With DFT (LDA), we obtain for a neutral Si vacancy (site 5 of 5) in SnSi5 [P3m1] (24-atom cell, Sn-rich) (remark: doubtful: it includes the strain energy of another functional's geometry) a formation energy E$_{f}$ of 3.20 eV. Calculations on a neutral vacancy on the selenium sublattice (next to 1 Mo and 2 W) in ordered W$_{0.25}$Mo$_{0.75}$SeTe [Imm2] (supercell size: 24 atoms, reference: pure elements) with r²SCAN+rVV10 (remark: doubtful: it includes the strain energy of another functional's geometry) yield a formation energy E$_{f}$ of 3.58 eV. With DFT (LDA), we obtain for neutral lithium in an interstitial position in NiSi$_{3}$P$_{4}$ [I$\bar{4}$2m] (supercell size: 32 atoms, reference: pure elements) a formation energy E$_{f}$ of 0.29 eV. Calculations on a neutral vacancy on the copper sublattice in Ag$_{3}$CuNi$_{2}$Sn$_{2}$ [Amm2] (supercell size: 32 atoms, reference: pure elements) with DFT-PBEsol yield a formation energy E$_{f}$ of 0.40 eV. With DFT-PBE, we obtain for a neutral vacancy on the sodium sublattice in sodium manganese dioxide [P$\bar{1}$] (supercell size: 24 atoms, reference: pure elements) (remark: doubtful: it includes the strain energy of another functional's geometry) a formation energy E$_{f}$ of 1.58 eV. Calculations on a neutral As vacancy (next to 2 Ga and 2 In) in InGa2As3 [Cm] (30-atom cell, from the pure elements) with PET-MAD-S 1.6 (machine-learned potential) yield a formation energy E$_{f}$ of 2.44 eV. Calculations on a neutral Ru-on-Cu antisite (next to 2 Cu and 6 Ru) in Ru3Cu3Al2 [R-3m] (32-atom cell, from the pure elements) with PET-MAD-S 1.6 (machine-learned potential) yield a formation energy E$_{f}$ of 0.69 eV. Calculations on a neutral vacancy on the tellurium sublattice (site 3 of 6) in ordered W$_{0.25}$Mo$_{0.75}$Se$_{0.5}$Te$_{1.5}$ [P3m1] (supercell size: 36 atoms, reference: pure elements) with DFT-PBE (remark: doubtful: it includes the strain energy of another functional's geometry) yield a formation energy E$_{f}$ of 2.16 eV. Calculations on a neutral cobalt-on-nickel antisite in CoNiCu [P3m1] (supercell size: 27 atoms, reference: pure elements) with DFT-r2SCAN (remark: doubtful: it includes the strain energy of another functional's geometry) yield a formation energy E$_{f}$ of -0.03 eV. Calculations on a neutral vacancy on the magnesium sublattice in ordered Mg$_{0.5}$Zn$_{0.5}$O [P$\bar{4}$m2] (supercell size: 32 atoms, reference: pure elements) with DFT-PBE yield a formation energy E$_{f}$ of 8.05 eV. With PET-OMat-S (machine-learned potential), we obtain for a neutral Si vacancy (next to 1 Ge and 3 Sn) in Si2GeSn [P3m1] (36-atom cell, from the pure elements) a formation energy E$_{f}$ of 1.34 eV. Calculations on a neutral sodium-on-potassium antisite in ordered K$_{0.5}$Na$_{0.5}$LiSe [P4mm] (supercell size: 24 atoms, reference: pure elements) with DFT-PBE yield a formation energy E$_{f}$ of 0.14 eV.